First-principles data

Formula; System; Method; Remark; Mean Mg polar displacement ⟨u_a⟩ [Å]; Mean polar off-centring of magnesium along the b axis [Å]; Average polar displacement of Mg along c [Å]; Ionic contribution to the polarization based on formal charges [μC cm⁻²]
rock-salt MgO with 4 Be for Mg in 16 formula units; one quasi-random cell, (001) film at -2% biaxial strain, space group P1, pseudocubic axes a ≤ b; r2SCAN+rVV10; "not checked against measurements; includes local shifts around the defects"; 0.035; 0.040; 0.086; 50.5
rock-salt MgO with 2 Be for Mg in 16 formula units; one quasi-random cell, (001) film at -2% biaxial strain, space group P1, pseudocubic axes a ≤ b; r2SCAN+rVV10; "not checked against measurements; includes local shifts around the defects"; 0.020; 0.007; 0.033; 19.2
B1 MgO with 1 substitutional Be on the Mg sublattice per 16-formula-unit supercell; fully relaxed, R3m, pseudocubic setting, a ≤ b ≤ c; r2SCAN+rVV10; "not checked against measurements; includes local shifts around the defects"; 0.017; 0.017; 0.017; 11.3
B1 MgO with 8 substitutional Sr on the Mg sublattice per 16-formula-unit supercell; single SQS, zero stress, space group P1, pseudocubic axes with a ≤ b ≤ c; r2SCAN+rVV10; "not checked against measurements; includes local shifts around the defects"; 0.081; 0.039; 0.109; 7.3
rock-salt MgO with 2 Be for Mg in 16 formula units; one quasi-random cell, (001) film clamped to the lattice of TiN, space group P1, pseudocubic axes a ≤ b; LDA; "not checked against measurements; includes local shifts around the defects"; 0.028; 0.012; 0.023; 19.1
B1 MgO with 4 substitutional Be on the Mg sublattice per 16-formula-unit supercell; one quasi-random cell, (001) film clamped to the lattice of TiN, space group P1, pseudocubic axes a ≤ b; r2SCAN+rVV10; "not checked against measurements; includes local shifts around the defects"; 0.055; 0.058; 0.066; 53.0
B1 MgO with 2 substitutional Be on the Mg sublattice per 16-formula-unit supercell; one quasi-random cell, (001) film clamped to the lattice of NbN, space group P1, pseudocubic axes a ≤ b; LDA; "not checked against measurements; includes local shifts around the defects"; 0.041; 0.043; 0.015; 21.4
B1 MgO with 4 substitutional Ba on the Mg sublattice per 16-formula-unit supercell; single SQS, zero stress, space group P1, pseudocubic axes with a ≤ b ≤ c; GGA-PBEsol; "not checked against measurements; the rock-salt cell is probably only metastable; the rock-salt cell is partly reconstructed; includes local shifts around the defects"; 0.015; 0.173; 0.132; 25.6
B1 MgO with 2 substitutional Ba on the Mg sublattice per 16-formula-unit supercell; one quasi-random cell, stress-free, space group Fmm2, pseudocubic axes a ≤ b ≤ c; GGA-PBEsol; "not checked against measurements; the rock-salt cell is partly reconstructed; includes local shifts around the defects"; 0.000; 0.214; 0.214; 45.9
B1 MgO with 4 substitutional Be on the Mg sublattice per 16-formula-unit supercell; one quasi-random cell, (001) film clamped to the lattice of NbN, space group P1, pseudocubic axes a ≤ b; LDA; "not checked against measurements; the rock-salt cell is far from its ideal form; includes local shifts around the defects"; 0.103; 0.062; 0.008; 27.0
B1 MgO with 5 substitutional Be on the Mg sublattice per 16-formula-unit supercell; single SQS, zero stress, space group P1, pseudocubic axes with a ≤ b ≤ c; LDA; "not checked against measurements; includes local shifts around the defects"; 0.025; 0.010; 0.141; 57.5
B1 MgO with 2 substitutional Be on the Mg sublattice per 16-formula-unit supercell; one quasi-random cell, (001) film clamped to the lattice of VN, space group P1, pseudocubic axes a ≤ b; GGA-PBEsol; "not checked against measurements; includes local shifts around the defects"; 0.017; 0.005; 0.038; 18.5
periodic (111) heterostructure of alternating B1-phase MgO and BeO layers; 2 and 1 cation planes in turn, stress-free, space group Pc, pseudocubic axes a ≤ b ≤ c; r2SCAN+rVV10; "not checked against measurements; the rock-salt cell is probably only metastable; the rock-salt cell is far from its ideal form; functionals give different space groups"; 0.117; 0.117; 0.093; 45.9
periodic (110) heterostructure of alternating B1-phase MgO and BeO layers; 7 and 1 cation planes in turn, stress-free, space group Pm, pseudocubic axes a ≤ b; GGA-PBEsol; not checked against measurements; 0.013; 0.013; 0.056; 25.8
periodic (110) heterostructure of alternating B1-phase MgO and BeO layers; alternating 1 and 1 cation layers, zero stress, space group P21, pseudocubic axes with a ≤ b; GGA-PBEsol; "not checked against measurements; the rock-salt cell is probably only metastable"; 0.160; 0.000; 0.000; 56.8
B1 MgO with 4 substitutional Ca on the Mg sublattice per 16-formula-unit supercell; single SQS, zero stress, space group P1, pseudocubic axes with a ≤ b ≤ c; LDA; "not checked against measurements; includes local shifts around the defects"; 0.000; 0.001; 0.000; 0.0